Simulation summary

| Crystal | Symmetry | Functional | Result |
|---|---|---|---|
| monoclinic FHgN | P2$_1$/c, no. 14 | HSE06 | computed minimum direct band gap 3.49 eV; bandgap calculated with spin–orbit coupling (SOC) 2.97 eV; computed direct band gap with SOC 3.45 eV |
| monoclinic AgCN$_6$O$_2$ | P2/c, no. 13 | r2SCAN | m$_e$* 9.90 m_0 |
| tetragonal HIrLaP | P4/nmm, no. 129 | r2SCAN | g(E$_F$) 0.20 per eV per atom |
| orthorhombic MnRuSc | Imma, no. 74 | r2SCAN | net magnetization 0.00 μB per atom |
| orthorhombic Cu$_3$GeNi$_4$ | Pmma, no. 51 | r2SCAN | Ni 3d partial density of states at the Fermi level per eV per Ni atom 0.59; Cu 3d partial density of states at the Fermi level per eV per Cu atom 0.16; Ge 4s partial density of states at the Fermi level per eV per Ge atom 0.066; Ge 4p partial density of states at the Fermi level per eV per Ge atom 0.30 |
| orthorhombic IrSc$_4$Te | Pnma, no. 62 | r2SCAN | Sc 3d electron count per atom (filled states) 1.9; occupied Sc 3d band center relative to the Fermi level -1.81 eV; Ir 5d electron count per atom (filled states) 8.1; occupied Ir 5d band center relative to the Fermi level -3.09 eV; Te 5s electron count per atom (filled states) 1.7; occupied Te 5s band center relative to the Fermi level -12.68 eV |
| trigonal RbSTl | P3m1, no. 156 | r2SCAN+rVV10 shifted to the HSE06 gap | computed offset of the absorption onset above the band gap 0.08 eV; optical absorption edge at 10 μm⁻¹ (direct transitions only) 3.08 eV; linear absorption coefficient (direct transitions, 589 nm) 0.00 per μm; limiting efficiency of a 0.5-micrometre-thick solar cell based on the direct absorption spectrum 15.5 % |
| Ba2Ni(OH)6 | P21/c | r2SCAN+U | electron effective mass along b 4.0 m_0; effective electron mass in the a direction 4.7 m_0 |
| LiCaAlH6 | P-31c | r2SCAN | average Bader charge of Li 0.87 e; average Bader charge of Ca 1.57 e; average Bader charge of Al 2.37 e; average Bader charge of H -0.80 e |
| orthorhombic Mg$_3$Sr$_2$Zn$_4$ | Cmce, no. 64 | r2SCAN | hyperbolic bandwidth 0.00 eV; interband ε$_2$ averaged over 800–2500 nm 51 |
| triclinic C$_{21}$H$_{14}$FIO$_2$S | P-1, no. 2 | r2SCAN+rVV10 | average atomic basin volume of carbon from Bader analysis 10.5 Å3; average atomic basin volume of hydrogen from Bader analysis 6.6 Å3; average atomic basin volume of oxygen from Bader analysis 15.6 Å3; average atomic basin volume of sulfur from Bader analysis 14.8 Å3; average atomic basin volume of iodine from Bader analysis 46.0 Å3; average atomic basin volume of fluorine from Bader analysis 16.0 Å3 |
| rhombohedral Li$_8$O$_6$Pu | R-3, no. 148 | r2SCAN | net magnetization 0.27 μB per atom |
| orthorhombic LaN$_4$Sr$_2$Ta | Pmn2$_1$, no. 31 | r2SCAN | average volume per atom 19.5 A^3/atom |
| hexagonal C$_2$MgSc$_4$Sn | P-6m2, no. 187 | r2SCAN | CIELAB lightness 75; CIELAB a* (+ red, − green) 1; CIELAB b* 11; C* value in CIELAB color space 11 |
| Ag2CdSnSe3S | Cm | r2SCAN with spin–orbit coupling | VB spin splitting 8 meV; linear spin-splitting coefficient for holes 0.35 eV Å; magnitude of the conduction-band spin splitting 4 meV; conduction band spin splitting parameter α$_c$ 0.52 eV Å |
| hexagonal C$_2$Hf$_4$InSe | P-6m2, no. 187 | r2SCAN | ratio of absorption cross-section to particle volume for a small sphere suspended in water at wavelengths of 400 to 700 nm 17 μm²/μm³; ratio of absorption cross-section to particle volume for a small sphere suspended in water at wavelengths of 700 to 1350 nm 5.6 μm²/μm³ |